First-principles data

Q: What does WC give for PdNi (R-3m) (-1% biaxial strain in the (0001) plane)?
A: The cell volume per atom is 12.6 Å³ per atom.